Simulation summary

Q: What does r2SCAN+rVV10 give for near-interface V_O, amorphous SiO2 on 1L MoS2 (4.5 Å into the amorphous SiO2 from interface 1, total charge 0, reaction: Si-Si + a free H atom → Si• + H-Si, or a bridge of H) (remark: one path at one site in one model; may include a change elsewhere in the stack; not checked against measurements)?
A: The E_fin relative to the isolated neutral site and a free H atom is -0.88 eV.